Calculated properties

With a mean-field microkinetic model on optB88-vdW//rev-vdW-DF2 (worse than guessing on published processes), we obtain for HfSi by thermal ALD from HfCl₄ (first pulse), Si₂Cl₆ (second pulse) and H₂ (third pulse) on the Si-terminated HfSi(210) surface (axes b < c < a) (doses: 10 Pa for 2 s then 100 Pa for 10 s then 100 Pa for 10 s, with 5 s purges) (remark: this model missed its lab check; some by-products' volatility is assumed; saturation is unsure, as dense layers rebuild the surface; no growth of HfSi; that may be false, as this functional puts deposition too far uphill; the amount may depend on the film's assumed reach) a net areal density of Hf atoms added per cycle at 300 °C of 0.00 atoms/nm², a net areal density of Si atoms added per cycle at 300 °C of 0.00 atoms/nm², a net areal density of Hf atoms added per cycle at 400 °C of 0.00 atoms/nm² and a net areal density of Si atoms added per cycle at 400 °C of 0.00 atoms/nm².